Q: What does HISS give for interstitial C near the interface of SiO2 on the polar faces of 4H-SiC (model 3) (0.6 Å into the amorphous SiO2 from interface 2, the C face, (000-1), of 4H-SiC against SiO2, bonded to 1 C + 1 O at charge +2, bonded to 1 C + 1 H + 2 Si at charge -2) (remark: one site in one model; includes a wider rearrangement of the stack; the defect moves or rebonds away from this site; not converged with the cell's size; the same calculation in HSE06 missed its lab check)?
A: The E_t − E_v (+2/+1), 4H-SiC is 0.24 eV and the E_t − E_v (+1/0), 4H-SiC is 1.22 eV.